DFT results

## dissociation of adsorbed N$_2$O into adsorbed NO and N on Mo(110) with 1.7 preadsorbed ethylbenzene molecules per nm², 1.75 nm² cell, PhEt: ethylbenzene
rev-vdW-DF2 results
remark: the search may have missed a lower arrangement of the layer
nitrogen–nitrogen distance in the transition structure (bond being broken): 1.78 Å
ν‡ (magnitude of the imaginary frequency, fixed slab): 370 cm⁻¹
transition-state net Bader charge of the adsorbate: -1.81 e
ZPE correction to E$_a$,fwd: -0.04 eV